Sc4As3Se (space group P-6m2) / PBEsol / formation energy -1.50 eV per atom
YbHf7O6N6 (space group Pa-3, No. 205) / r2SCAN / formation energy -2.74 eV per atom